Formula & Space group & Case & Method & Result \\
\hline
Cd4BeSeTe4 & #119 & - & HSE06 & calculated smallest direct gap 1.616 eV \\
Ti2MoZr6N3 & #12 & uniaxial strain ∥ [010]: -3% & PBEsol & lowest optical phonon at the zone centre (negative if imaginary) 81.66 cm⁻¹ \\
Sr2LaYAg2Se6 & #8 & keeping the Sr2YLuAg2Se6 lattice & AM05 & calculated smallest direct gap 0.647 eV \\
Pb2CaAsBr2Cl & P4/mmm & - & PET-OMAD-S (machine-learned potential) & bulk modulus 36 GPa \\